HSEsol predicts that La$_2$GaAl$_2$Sb (lanthanum gallium aluminum antimonide) in P$\bar{6}$m2 has a computed band gap of 0.0 eV.

optB88-vdW predicts that intermetallic HfPdNiAl in P$\bar{6}$m2 has a N(E) within ~0.2 eV of E$_F$ of 0.609 states/eV per atom.

PET-OMat-S (machine-learned potential) gives ordered Hf$_{0.25}$Ti$_{0.75}$Al$_2$ in Cm a bulk modulus B$_0$ of 104 GPa.

r²SCAN predicts that intermetallic Ag$_6$Cu in R$\bar{3}$ has an elastic constant C$_{33}$ of 170.6 GPa, an elastic constant C$_{44}$ of 24.83 GPa, a polycrystalline Poisson's ratio ν (Hill average) of 0.381, a longitudinal sound speed in the polycrystalline material of 3.784 km s⁻¹, an aggregate shear-wave velocity V$_S$ of 1.657 km s⁻¹ and a Debye temperature Θ$_D$ from the average sound velocity of 218.7 K.

DFT-LDA gives Ba$_5$Sb$_2$OSe in P4/mmm (remark: doubtful: it includes the strain energy of another functional's geometry) an E$_{form}$ of -1.7 eV per atom.

r²SCAN predicts that intermetallic Ti$_6$CrCo$_5$ in Cmmm has a unit-cell edge length a of 4.228 angstrom, a b-axis lattice constant of 12.65 angstrom, a lattice parameter c of 5.965 angstrom, a volumetric mass density of 6.596 g/cm3 and an average distance from each atom to its closest neighbor of 2.575 angstrom.

PET-MAD-S 1.6 (machine-learned potential) gives intermetallic YPd$_2$Sn$_2$ in I4/mmm a bulk modulus B$_0$ of 95 GPa.

MACE-MPA-0 (machine-learned potential) gives Sc$_4$BiS$_3$ (scandium bismuth sulfide) in Pmmm a bulk modulus B$_0$ of 77 GPa.